First-principles data

Within M08-HX, NaLi2LaBi2 intermetallic (space group #164) is found to have a calculated bandgap energy of 2.72 eV. Within r2SCAN+D3(BJ)-ATM, the scandium silver copper fluoride ScAgCu2F8 (space group #82) ((001) plane strained biaxially by +3.6%) is found to have a calculated bandgap energy of 0.66 eV. As2Te5 (space group #12) ((100) plane strained biaxially by +1%) was studied in HSE06+D3(BJ), where its calculated bandgap energy equals 0.00 eV. MnFe2PtNi2 (space group P4mm) (+1% biaxial strain in the (001) plane) was studied in r2SCAN meta-GGA (remark: doubtful), where its calculated bandgap energy equals 0.00 eV. Experiment gives CoSe2 (phase not stated) at ambient pressure a band gap of 0 eV (a metal, no gap). Within HISS, CoSe2 (space group C2/m) (at 3 GPa) is found to have a calculated bandgap energy of 0.00 eV. SnGe3Se4 (space group #47) was studied in WC, where its calculated bandgap energy equals 0.00 eV. MnFe2Al3 intermetallic (space group #65) (under an applied pressure of 8 GPa) was studied in PBEsol+SOC, where its calculated bandgap energy equals 0.00 eV. Within HSE06 hybrid DFT, Pd3Cu2 intermetallic (space group #166) (at the lattice parameters of Ni3Cu2) is found to have a calculated bandgap energy of 0.00 eV.